Calculated properties

[r2SCAN+U] Mo₂O₃ (space group Immm): volume = 12.5 Å³ per atom
[r2SCAN+U] Na₄Fe₃OsO₁₂ (space group P1̄): largest atomic moment = 3.55 μB, magnetisation = 0.71 T, size of the spin polarisation at Fermi level = 25 %, lead of parallel spins over the best other order = 41 meV per magnetic atom
[r2SCAN] MnN (space group P6₃/mmc): net magnetic moment = 0.00 μB per atom
[r2SCAN] SrSn (space group Cmcm): density = 4.91 g/cm³, energy above competing phases = -77 meV/atom, cohesive energy = 3.30 eV/atom, states at Fermi level = 0.37 per eV per atom [experiment: density = 5.02 g/cm³ (CrB type, X-ray diffraction)]
[r2SCAN] MgNi3P2 (space group Pmmn): formation energy = -0.60 eV per atom
[r2SCAN] Mn₃CoRu₄ (space group P3̄m1): density = 9.84 g/cm³, energy above competing phases = 165 meV/atom, cohesive energy = 4.90 eV/atom, states at Fermi level = 0.87 per eV per atom
[r2SCAN] V₇Mn₈Si (space group Pm3̄m): bulk modulus = 99 GPa
[r2SCAN] Cu₂PdGeO₅ (space group P2/m): density = 6.71 g/cm³, energy above competing phases = 35 meV/atom, states at Fermi level = 0.18 per eV per atom
[HSE06] KSrMg2CoFe7O16 (space group P1): formation energy = -1.90 eV per atom
[r2SCAN] GeRuO₄ (space group I4₁md): density = 6.60 g/cm³, energy above competing phases = 5 meV/atom, cohesive energy = 5.09 eV/atom
[r2SCAN] KGe₃N₃ (space group P2₁/c): density = 4.52 g/cm³, cohesive energy = 3.97 eV/atom
[r2SCAN+D4] hexagonal Bi2Ge2Te5 (space group P-3m1): volume = 31.3 Å³ per atom
[r2SCAN] MnHfO₃ (space group R3̄): largest atomic moment = 4.17 μB, magnetisation = 0.00 T, lead of parallel spins over the best other order = -18 meV per magnetic atom
[r2SCAN+rVV10] MgNiGe3As4 (space group P21): volume = 19.7 Å³ per atom
[r2SCAN] CoNi₃ (space group Pmma): net magnetic moment = 1.01 μB per atom [experiment: Co0.25Ni0.75 (alloy, Fm-3m): saturation moment per atom = 0.89 μB]
[r2SCAN+rVV10] BiGeTe₃ (space group P3̄1m) (remark: without spin-orbit coupling): calculated band gap = 0.49 eV